Q: What does DD-RSH-CAM give for C on Se's site in MgZn3Se4 in P-43m (an ordered alloy)?
A: The shortest C–Zn separation, defect charge -2 is 1.95 angstrom and the C off-site displacement, q = -2 is 0.08 angstrom.